Computed values

We ran Boltzmann equation in r2SCAN on monoclinic Ga₃SiCN₃ (space group Pm) and found that its r2SCAN BTE coherent share of κ_lat at 300 K is 0.06 %, its r2SCAN Boltzmann-transport lattice thermal conductivity anisotropy (highest/lowest direction) at 300 K is 1.26, its lowest directional κL at 300 K (r2SCAN, phonon BTE) is 120.88 W m⁻¹ K⁻¹, its mode-averaged phonon linewidth normalized by frequency at 300 K with the r2SCAN meta-GGA is 0.3 % and its average κL (r2SCAN, 300 K) is 133.26 W m⁻¹ K⁻¹.

We ran Boltzmann equation in r2SCAN on orthorhombic Mn₂SnS₄ (space group Cmmm) and found that its r2SCAN BTE coherent share of κ_lat at 300 K is 8.80 % and its mean relative phonon linewidth at 300 K (BTE, r2SCAN) is 4.74 %.